Task: estimate the r2SCAN+rVV10 result for P-3m1 Ge2As2Te5(0001) on P63/mmc SrCuAs(11-20), fit 2.
Answer: work of separation 0.762 J/m², shortest distance across 2.60 Å and interface dipole 1.33 eV

Task: estimate the r2SCAN+rVV10 result for P42/mnm TiO2(110) on P42/m PdS(110).
Answer: work of separation 0.362 J/m², shortest distance across 1.63 Å and interface dipole -0.926 eV